| compound | symmetry | theory | small-sphere absorption in water over the 400–700 nm range [μm²/μm³] | small-sphere absorption in water over the 700–1350 nm range [μm²/μm³] |
|---|---|---|---|---|
| Y$_2$Pd$_5$Pt$_5$ intermetallic | #47 | r²SCAN | 16 | 4.0 |